- c-BN, Fe-on-B substitution, defect charge -2, spin magnetic moment 3 μ_B: HSE (remark: from a small supercell, whose images affect the defect strongly) diagonal element of the isotropic on-site force-constant matrix of Fe 28.7 eV/Å²